Computed values

compound, space group, system, theory, energy relative to the ordered P321 structure [meV per atom]
ordered Ge₀.₅Si₀.₅O₂, P3, "ordering with P3 symmetry, 62% of pairs unlike", rigid-ion Morse (force field), -4.097